DFT results

According to r2SCAN+rVV10, the band of the C-C stretch of CH bonded to two C and Hf (mixed with the bend of CH bonded to two C and Hf; 2 modes per cell) at the reacting site after the step O-H* + HfCp(NMe2)3 → O-Hf(C5H5)(NMe2)2* + HNMe2 on hydroxylated α-cristobalite SiO₂(101) (single silanols, 4.9 OH/nm²) (1.6 nm² cell) (remark: such values missed their lab check in r2SCAN+rVV10; the product may have lower forms) has a minimum harmonic wavenumber among the band's modes of 1389 cm-1 and a harmonic frequency ω of the band's highest-frequency mode of 1395 cm-1.